GaPd2Mg (Fm-3m, No. 225), (110) slab, 6.5 Å slab by r2SCAN -> average distance from each atom to its closest neighbor 2.617 Å, film thickness t from the outermost nuclear positions 4.845 Å, shortest interatomic distance 2.543 Å
AlB2-type CrB2, (10-11) slab, 3.9 Å slab by PBEsol -> average distance from each atom to its closest neighbor 1.816 Å, film thickness t from the outermost nuclear positions 2.506 Å, shortest interatomic distance 1.676 Å
PtY2Te, thin film exposing the (11-20) face, thickness: approx. 10 Å, indexing: ordered cell, substitution: Sn for outermost Pt by PBEsol -> average distance from each atom to its closest neighbor 2.850 Å, distance between the outermost atomic planes 8.882 Å, distance from a substituent to the closest unsubstituted atom of the slab 3.050 Å
AlPt2Co3 (P4/mmm, No. 123), (110) slab, 7.6 Å slab by r2SCAN -> average distance from each atom to its closest neighbor 2.538 Å, film thickness t from the outermost nuclear positions 5.962 Å, shortest interatomic distance 2.465 Å
ZnHf3O (Cmcm, No. 63), (110) slab, 9.6 Å slab by r2SCAN -> average distance from each atom to its closest neighbor 2.313 Å, film thickness t from the outermost nuclear positions 8.359 Å, shortest interatomic distance 2.126 Å
Nb3Ta4 (R-3m, No. 166), (0001) slab, 19.8 Å slab by r2SCAN -> average distance from each atom to its closest neighbor 2.766 Å, film thickness t from the outermost nuclear positions 18.26 Å, shortest interatomic distance 2.544 Å
MnBaP2S8 (P-3, No. 147), (10-10) slab, 10.0 Å slab by r2SCAN -> average distance from each atom to its closest neighbor 2.140 Å, film thickness t from the outermost nuclear positions 9.521 Å, shortest interatomic distance 1.939 Å
Ni8PtCo4 (C2/m, No. 12), (100) slab, 7.8 Å slab by r2SCAN -> average distance from each atom to its closest neighbor 2.408 Å, film thickness t from the outermost nuclear positions 7.249 Å, shortest interatomic distance 2.340 Å
D023 Ag3Mg (I4/mmm, No. 139), (100) slab, 10.2 Å slab by r2SCAN -> average distance from each atom to its closest neighbor 2.860 Å, film thickness t from the outermost nuclear positions 8.355 Å, shortest interatomic distance 2.824 Å
Pt8Fe2Mn (C2/m, No. 12), (100) slab, 13.3 Å slab by r2SCAN -> average distance from each atom to its closest neighbor 2.617 Å, film thickness t from the outermost nuclear positions 12.18 Å, shortest interatomic distance 2.475 Å
Cs2Ga2As2O (C2/m), (110) surface, 3.8 Å film by HSE06 -> average distance from each atom to its closest neighbor 2.421 Å, film thickness t from the outermost nuclear positions 3.233 Å, shortest interatomic distance 1.825 Å
Ca3Ag2F8 (P2/m), (001) surface, 9.6 Å film by HSE06 -> average distance from each atom to its closest neighbor 2.268 Å, film thickness t from the outermost nuclear positions 8.538 Å, shortest interatomic distance 2.219 Å
Rh4Co (C2/m), (001) surface, 11.2 Å film by r2SCAN -> average distance from each atom to its closest neighbor 2.561 Å, film thickness t from the outermost nuclear positions 9.787 Å, shortest interatomic distance 2.515 Å
Ni5Pd7 (C2/m, No. 12), (100) slab, 10.9 Å slab by r2SCAN -> average distance from each atom to its closest neighbor 2.536 Å, film thickness t from the outermost nuclear positions 9.318 Å, shortest interatomic distance 2.428 Å
AuFrSe (Cmcm, No. 63), (100) slab, 14.6 Å slab by HSE06 -> average distance from each atom to its closest neighbor 2.852 Å, film thickness t from the outermost nuclear positions 11.19 Å, shortest interatomic distance 2.434 Å
InGaTe (P3m1), (11-20) surface, 10.4 Å film by r2SCAN -> average distance from each atom to its closest neighbor 2.845 Å, film thickness t from the outermost nuclear positions 8.608 Å, shortest interatomic distance 2.781 Å